{"compound": "intermetallic Mn3Sn", "space_group": "Fm-3m", "method": "DFT (PBEsol)", "remark": "not the ground state", "lowest optical phonon at the zone centre (negative if imaginary) [cm⁻¹]": 155.3}
{"compound": "ScAgTe2", "space_group": "P-3m1", "method": "HSE06+D3", "computed band gap [eV]": 0.83}